According to r2SCAN, Mn2GaSi (Immm) has a density of states within about 0.4 eV of the Fermi energy of 0.489 states/eV per atom, a spin polarization around the Fermi energy of -16.89 % and a maximum atom-resolved spin moment of 2.666 μ_B.
According to HSE06, KNa3N4Cl2 (Cm) has a density of states within about 0.4 eV of the Fermi energy of 0.299 states/eV per atom and a ΔH_mix relative to K2N2Cl (C2/m) and Na2N2Cl (C2/m) of 14.09 meV per atom.
At the HSE06 level, La3Y2Ta2O12 (No. 8) (remark: doubtful: a missing or small moment may come from starting with too little spin, or none) shows a density of states within about 0.4 eV of the Fermi energy of 0.078 states/eV per atom.
According to BLYP, ordered Ta0.5Nb0.5Mo4 (No. 2) has a density of states within about 0.4 eV of the Fermi energy of 0.559 states/eV per atom.
At the TM level, Ti4CuZn (No. 123) shows a density of states within about 0.4 eV of the Fermi energy of 0.852 states/eV per atom.
According to AM05, ZrNi3 (Fmmm) has a density of states within about 0.4 eV of the Fermi energy of 0.917 states/eV per atom.
At the PBEsol level, CrBiO4 (No. 15) (remark: doubtful: it relaxed to a cell whose proportions differ from the given one's by over 8%) shows a density of states within about 0.4 eV of the Fermi energy of 0.357 states/eV per atom, a spin polarization around the Fermi energy of 82.41 %, a G_VRH of 41.83 GPa, a VRH Young's modulus of 113.5 GPa, a maximum atom-resolved spin moment of 0.778 μ_B and a Poisson's ratio νH in the Hill approximation of 0.357.
According to BEEF-vdW, Ti2MnFePt4 (No. 65) has a density of states within about 0.4 eV of the Fermi energy of 0.745 states/eV per atom, a spin polarization around the Fermi energy of -43.85 %, a maximum atom-resolved spin moment of 3.400 μ_B and a ΔH_mix relative to TiFePt2 (I4/mmm) and TiMnPt2 (I4/mmm) of 2.663 meV per atom.
According to HISS, CaAuAs (No. 38) has a density of states within about 0.4 eV of the Fermi energy of 0.153 states/eV per atom.
According to SOGGA11, LaNi2PN (Cmcm) has a density of states within about 0.4 eV of the Fermi energy of 0.710 states/eV per atom.
According to PBEsol, ordered Fe2Sb0.5As0.5 (No. 74) has a density of states within about 0.4 eV of the Fermi energy of 0.971 states/eV per atom, a spin polarization around the Fermi energy of -23.97 %, a Γ-point frequency of the computational cell's topmost phonon branch of 294.4 cm-1, a maximum atom-resolved spin moment of 2.535 μ_B and a ΔH_mix relative to Fe2As (P4/nmm) and Fe2Sb (P4/nmm) of 63.61 meV per atom.
At the r2SCAN level, AgIn2NiSb2 (No. 22) shows a density of states within about 0.4 eV of the Fermi energy of 0.454 states/eV per atom and a Γ-point frequency of the computational cell's topmost phonon branch of 156.9 cm-1.
According to PBEsol, MnFe2Al2In (No. 139) has a density of states within about 0.4 eV of the Fermi energy of 1.009 states/eV per atom, a spin polarization around the Fermi energy of -53.20 %, a G_VRH of 57.39 GPa, a VRH Young's modulus of 150.1 GPa, a Γ-point frequency of the computational cell's topmost phonon branch of 376.3 cm-1 and a maximum atom-resolved spin moment of 2.694 μ_B.
At the AM05 level, Pt4Pd6LiZn (No. 139) shows a density of states within about 0.4 eV of the Fermi energy of 1.159 states/eV per atom.
At the LDA level, TiRu (No. 123) shows a density of states within about 0.4 eV of the Fermi energy of 0.303 states/eV per atom.
According to PBEsol+SOC, VFeO3 (No. 161) has a density of states within about 0.4 eV of the Fermi energy of 1.015 states/eV per atom, a maximum atom-resolved spin moment of 3.484 μ_B and a largest single-atom μ_orb (magnitude) of 0.078 μ_B.